CdBeSe2 (space group Pna21); DFT-r2SCAN; lattice thermal conductivity along the most conductive direction at 300 K (BTE, r2SCAN) 7.13 W/m·K; increase in κL from natural abundance to isotopically pure at 300 K in r2SCAN 2.2 %
GaInAg₂S₄ (space group No. 82); strained cells' stresses (r²SCAN+rVV10); longitudinal elastic constant supplied to AMSET 87 GPa